Computed values

According to BEEF-vdW on rev-vdW-DF2 geometries, an ordered monolayer of the thiol C18H38S (R-SH → RS* + ½ H2, R = octadecyl) on unpassivated tetragonal W2N(001) slab with the β-Mo2N structure (remark: this kind of calculation missed its lab check) has a most favorable packing density by energy per molecule (3.64 or 5.46) of 3.64 molecules/nm².
According to HSE06, Na on Al's site in Al2SbAs (space group P-4m2) (an ordered alloy) (remark: spin-orbit coupling matters here, and is left out; may be too deep) has a (0/-1) level relative to the valence band maximum of 0.28 eV, a (0/-1) level's depth below the conduction band minimum of 1.06 eV, a (-1/-2) level relative to the valence band maximum of 0.86 eV and a (-1/-2) level's depth below the conduction band minimum of 0.49 eV.
At the r2SCAN level, KTaO3 (space group Pm-3m) (cubic perovskite, uniaxial tension along [111], lateral stresses relaxed) (remark: not checked against measurements; run without spin, though a magnetic state lies lower at the highest stress; in r2SCAN an instability sets in before the peak) shows a nominal tensile strain at the stress maximum of 50 %.
According to r2SCAN, a Be interstitial defect (Be_{i}) in Ta4N3 (space group I4/mmm) (NaCl-derived structure with ordered structural vacancies) (remark: not checked against measurements; the ideal crystal is unstable in this method) has a dissolution energy of Be, referenced to bulk Be of 1.33 eV.
According to r2SCAN, an O atom (neighbours Ga at 1.89 Å (which has 3 O), In at 2.14 Å (5 O), In at 2.29 Å (5 O), In at 2.29 Å (6 O); 2.27 Å from the defect) at an O vacancy (charge 0; the missing O was bonded to 2 In and 1 Ga; nearest metals Ga at 1.5 Å, In at 1.6 Å, In at 2.3 Å, In at 3.2 Å and In at 3.5 Å) in amorphous indium gallium zinc oxide with an atomic ratio of In:Ga:Zn = 10:1:1 (remark: such values missed their lab check; a learned potential made the glass) has a ¹⁷O C_Q of 3.10 MHz and an asymmetry parameter η of the electric field gradient tensor of 0.56.
At the r2SCAN level, an O atom (bonded to 4 Zn; 3.04 Å from the defect) at interstitial H (charge -1; as H on metal; nearest metals Zn at 1.7 Å, Zn at 1.7 Å, Ga at 2.9 Å, Zn at 3.2 Å and Zn at 3.2 Å) in amorphous gallium-zinc oxide (1:5 Ga:Zn) (remark: such values missed their lab check; a learned potential made the glass; usually not the lowest form at this charge) shows a ¹⁷O C_Q of 2.48 MHz and an asymmetry parameter η of the electric field gradient tensor of 0.29.
According to LAK on r2SCAN geometries, a Ga atom (bonded to 4 O; 3.92 Å from the defect) at interstitial H (charge -1; as a hydroxyl; nearest metals Zn at 2.4 Å, Zn at 2.4 Å, Zn at 2.6 Å, Zn at 2.7 Å and Zn at 3.2 Å) in amorphous gallium-zinc oxide (1:1 Ga:Zn) (remark: such values missed their lab check; a learned potential made the glass; metals trap two of the electrons; includes a lasting rearrangement of the glass) has a ⁷¹Ga QCC (C_Q) of -9.5 MHz.
According to LDA, polar orthorhombic (Pca21) ZrO2 with Nd on 6.25% of the cation sites and compensating vacancies on 1.56% of the O sites (biaxially strained (+2%) (111) film, single Zr30Nd2O63 SQS, coherent polarization reversal through the tetragonal structure) (remark: not checked against measurements; the tetragonal structure is distorted) has a ΔE(reversed − initial), same dopant site occupancy of 21.2 meV per formula unit and a spontaneous polarization P_s (half the switched charge along c) of 43.6 μC/cm2.
At the r2SCAN level, an In atom (bonded to 4 O; to 5 O without the defect; 1.94 Å from the defect) at an O vacancy (charge +2; the missing O was bonded to 1 In and 3 Zn; nearest metals In at 1.9 Å, Zn at 2.2 Å, Zn at 2.6 Å, Zn at 3.0 Å and Zn at 3.3 Å) in amorphous indium-zinc oxide (1:1 In:Zn) (remark: such values missed their lab check, which had only other elements; a learned potential made the glass; includes a lasting rearrangement of the glass) shows a ¹¹⁵In nuclear quadrupole coupling constant (C_Q) of 337 MHz and an asymmetry parameter η of the electric field gradient tensor of 0.61.
At the LAK on r2SCAN geometries level, cubic ZnS (F-43m) with a 3.12% Br fraction on the S sublattice (8.0×10²⁰ cm⁻³) (periodically repeated neutral dopants, lattice constants fixed at the undoped r2SCAN values, no SOC) (remark: not checked against measurements; the sampled k-points may miss some valleys) shows an E_F − E_CBM of the pure host at equal electron concentration with a homogeneous compensating background charge of 0.922 eV.
At the r2SCAN level, S_As at the Ga core of the vacancy-type Frank partial in GaAs (space group F-43m) (partial with b = 1/3⟨111⟩ bounding a (111) stacking fault, ξ ∥ ⟨110⟩, lowest-energy core of those found, 1 defect per 16.0 Å of line length) (remark: this method missed its lab check in Si; includes the potential of a charged line, which depends on the cell) shows a binding energy to the dislocation (positive = attractive) at a Fermi level 0.09 eV above the VBM of 0.45 eV and a binding energy to the dislocation (positive = attractive) at a Fermi level 0.85 eV above the VBM of 0.45 eV.
According to harmonic transition-state theory on RPBE//rev-vdW-DF2, the reaction Hf(NH3)(Cp)* → Hf(NH2)(Cp)* + H* on Hf/N-terminated HfN(100) (remark: the barrier may be too low, as DFT didn't follow the whole path) has a 200 °C forward rate constant, log10(k/s⁻¹) of 9.2, a 300 °C forward rate constant, log10(k/s⁻¹) of 9.7, a 400 °C forward rate constant, log10(k/s⁻¹) of 10.0 and a 300 °C reverse rate constant per site at unit coverages, log10(k/s⁻¹) of -7.4.
According to r2SCAN on HSE06 geometries, a missing B atom paired with N-site S (VB–SN) in zinc-blende BN (charge +1, spin 1/2, about Cs symmetry, nucleus: N with 3 B at 1.53 to 1.56 Å, 2.86 Å from the atom with the most spin) (remark: may be spin-contaminated) has a quadrupolar coupling constant C_Q for nitrogen-14 of 2.28 MHz and a Voronoi atomic spin population ρ of -0.482 electrons.
At the rev-vdW-DF2 level, the band of the Hf-Cl stretch of Cl bonded to Hf (mixed with the Hf-N stretch of NH2 bonded to Hf and Si; one mode per cell) at the reacting site after the step N-H* + HfCl4 → N-HfCl3* + HCl on amorphous Si3N4 with 4.3 NH2 and 4.3 NH per nm² (1.2 nm² cell) (remark: not checked against measurements; one small patch, and a learned potential made the glass; the product may have lower forms; less sure, as it couples to atoms that were held) shows an integrated IR absorption intensity per cell, polarised along the surface normal of 25 km/mol.
At the HSE06 level, O-site N paired with Zr-site La (NO–LaZr) in monoclinic ZrO2 (space group P21/c) (lowest-energy structure taken separately for each charge) (remark: not checked against measurements) shows an Ω_rel at q = 0 of 14.9 Å³, a rate of change of formation energy with (001) in-plane biaxial tensile strain at charge 0 of -230 meV/% and a dE_f/dε (uniaxial stress ∥ [100], tensile ε > 0, q = 0) of -39 meV/%.
According to rev-vdW-DF2, the band of the antisymmetric deformation of CH3 bonded to N (the lower in wavenumber of 2 such; 2 modes per cell) at the reacting site after the step Si-H* + Hf(NEtMe)4 → Si-Hf(NEtMe)3* + HNEtMe on Si0.5Ge0.5(100)-(2×1), with one H on each dimer atom (1.2 nm² cell) (remark: one random arrangement of the alloy; the product may have lower forms) has a harmonic band position averaged over modes with intensities as weights of 1391 cm-1.
At the ωB97M-V/SMD//B3LYP-D4 level, the splitting of the Si–O linkage of Si(OH)3-OSi(NH2)3 (a molecular model of silicon oxynitride) by a molecule of HF in aqueous media (explicit solvation by 3 further H2O, 1 mol dm⁻³ etchant, by an associative mechanism) (remark: this method missed its lab check) shows a Δ‡G at 25 °C (greatest increase from the reactants or any preceding local minimum) of 42.1 kJ mol⁻¹, a common logarithm of the transition-state theory (TST) rate per bond per second in 1 molar etchant at 25 °C of 5.4 and a base-10 logarithm of the second-order rate constant per bond in L/(mol·s) from the Eyring equation at 25 °C and infinite dilution of 8.1.
According to r2SCAN+rVV10//rev-vdW-DF2, the reaction Ti(CH3CH(CH3)O)4* → Ti(CH3CH(CH3)O)3(CH3C(CH3)O)* + H* on Si-terminated C54-TiSi2(111) precovered with 3.3 N(CH3)2 per nm² (A = 1.82 nm²) (remark: the same calculation in rev-vdW-DF2 missed its lab check on clean surfaces' barriers; it binds differently on the clean surface) has a ΔE_a,app (covered − clean), with gas-phase reference states of 1.78 eV.
According to HISS, an oxygen vacancy near the a-Al2O3/β-Ga2O3(-201) interface (1.0 Å from interface 2 on the amorphous Al2O3 side) (remark: one site in one model; a metastable level in HSE06; the same calculation in HSE06 missed its lab check) has a (+1/0) trap energy level above the β-Ga2O3 valence band (E_T − E_V) of 4.77 eV.
At the r2SCAN level, an O atom (bonded to 4 In; 3.32 Å from the defect) at interstitial H (charge +1; as a hydroxyl; nearest metals Zn at 2.4 Å, In at 2.6 Å, In at 2.8 Å, In at 2.9 Å and In at 3.0 Å) in amorphous indium-zinc oxide (2:1 In:Zn) (remark: not checked against measurements; a learned potential made the glass; the structure isn't a minimum in HSE06; without the cell's charged background, about 0.2 eV higher per unit of positive charge; with the core hole its sign may differ) shows an initial-state O 1s core-level shift (CLS) from the mean O binding energy in the defect-free film of 0.13 eV and a change in the atom's initial-state O 1s binding energy on introducing the defect of 0.11 eV.
At the RPBE//r2SCAN+rVV10 level, the etch step (*Ge)(*GeH)GeF2 + HF(g) + HF(g) → (*GeH)GeF3 + *GeH + HF(g) (HF breaking the Ge-Ge back bond, with a second HF as the proton's relay; once the site has reacted with 1 HF) on Ge(110) surface with each topmost Ge atom bonded to one H atom (in-plane cell area of 1.36 nm²) (remark: r2SCAN+rVV10 missed its lab check on barriers; a higher saddle may lie on the way; the relay never takes the proton) shows a reaction barrier measured from the adsorbed initial state of 1.66 eV, a ΔE‡ measured from the separated reactants of 1.19 eV and an activation barrier in the backward direction from an intermediate of 1.98 eV.
According to transition-state theory on PBEsol, a single Os adatom on Pd(100) (remark: the same calculation in r2SCAN+rVV10 missed its lab check on barriers; the adatom is metastable, as it's lower once it enters or rearranges the surface; the prefactor is assumed, and may be tenfold off) has an adatom-surface atom exchange rate per path at 25 °C of 8.6e+09 s⁻¹, an adatom-surface atom exchange rate per path at 100 °C of 2.8e+10 s⁻¹ and an adatom-surface atom exchange rate per path at 250 °C of 1e+11 s⁻¹.
According to LDA, B1-phase AlN with Zn occupying 12.5% and Ge occupying 12.5% of cation sites (zero stress, one Al36Zn6Ge6N48 special quasirandom structure (SQS)) (remark: not checked against measurements) has a lattice parameter a of 4.063 angstrom.
According to collision-limit rate theory on PBE0-D3(BJ)//ωB97X-D3(BJ), the gas-phase reaction of Pt(CH3)2(CO) with SiH2Cl2 giving the oxidative-addition product PtH(SiHCl2)(CH3)2(CO) (remark: the same calculation in ωB97M-V missed its lab check on rates; no saddle was found, and the real rate may be far lower; may be far slower at low pressure; the bond is only partly broken in the product) has a log10 of an upper limit on the rate constant (cm³ molecule⁻¹ s⁻¹) at 100 °C in the high-pressure limit of -9.6, a log10 of an upper limit on the rate constant (cm³ molecule⁻¹ s⁻¹) at 200 °C in the high-pressure limit of -9.5, a log10 of an upper limit on the rate constant (cm³ molecule⁻¹ s⁻¹) at 300 °C in the high-pressure limit of -9.5 and a log10 of an upper limit on the rate constant (cm³ molecule⁻¹ s⁻¹) at 400 °C in the high-pressure limit of -9.5.